## (001)-oriented CrSbSe surface in #198, slab thickness = 6.3 Å
hybrid DFT (HSE06) results
total magnetic moment per atom: 1.0 μB/atom

## (100)-oriented Mn5Fe surface in #65, slab thickness = 10.5 Å
DFT-PBEsol results
remark: doubtful: the cells may be in different spin or electronic states, so their differences needn't come from the stated change
total magnetic moment per atom: 0.4 μB/atom

## PuSb in Fm-3m, (001) surface, 9.2 Å film
optB86b-vdW results
total magnetic moment per atom: 2.5 μB/atom

## LaBiFe2O6 in #155
hybrid DFT (HSE06) results
total magnetic moment per atom: 1.0 μB/atom

## CoNi3B2 in #42
DFT-PBEsol results
total magnetic moment per atom: 0.1 μB/atom

## (010)-oriented Gd2Si2O7 surface in #14, slab thickness = 16.5 Å
vdW-DF2 results
total magnetic moment per atom: 1.3 μB/atom

## KCrO2 in #194
r²SCAN+rVV10 results
remark: not the ground state
total magnetic moment per atom: 0.8 μB/atom

## Ti2Co, thin film exposing the (001) face, around 10 Å thick, {100} surface in the parent cubic setting, substitutional Nb on the outermost Ti sites
MS-PBEl results
total magnetic moment per atom: 0.6 μB/atom

## GdSI in #59
HSE06+D3(BJ) results
total magnetic moment per atom: 2.3 μB/atom

## (110)-oriented CoPt3 surface in #123, slab thickness = 3.8 Å
DFT (r2SCAN) results
total magnetic moment per atom: 0.9 μB/atom

## Ti4CrN5 in I4/mmm
DFT (r2SCAN) results
remark: not the ground state
total magnetic moment per atom: 0.2 μB/atom

## (110)-oriented Mn2FeAl3 surface in #123, slab thickness = 6.0 Å
hybrid DFT (HSE06) results
total magnetic moment per atom: 1.6 μB/atom

## (110)-oriented Co2PtCu2 surface in #71, slab thickness = 6.3 Å
DFT (r2SCAN) results
total magnetic moment per atom: 0.8 μB/atom

## Co4Zn in #87
EV93 results
total magnetic moment per atom: 1.3 μB/atom

## Ta2CrFeRu2 in #12
mBEEF results
remark: doubtful: the run may have ended in a false, metastable or unconverged electronic or spin state
total magnetic moment per atom: 0.3 μB/atom

## U2Ir2Sn in P4/mbm, (100) surface, 3.8 Å film
BEEF-vdW results
total magnetic moment per atom: 0.8 μB/atom